With r²SCAN, we obtain for P at the (11-24)[1-100] symmetric tilt grain boundary in hcp Ru (one solute atom per 0.65 nm²) (remark: this method missed its lab check) a segregation energy from a substitutional site in bulk Ru (negative if bound) (most stable site) of -2.22 eV.